{"formula": "half-Heusler MnIrSb", "xc": "r2SCAN", "density [g/cm³]": 10.69, "energy above competing phases [meV/atom]": 27, "cohesive energy [eV/atom]": 4.69, "states at Fermi level [per eV per atom]": 0.45}